VIr<sub>3</sub>Al<sub>2</sub> in P4/mmm
functional: PBEsol
density of states within about 0.4 eV of the Fermi level: 0.453 states/eV per atom
highest zone-centre vibration of the computed cell: 398.8 cm⁻¹

RuSn<sub>2</sub> in I4/mcm
functional: PBEsol
energy of formation: -0.19 eV/atom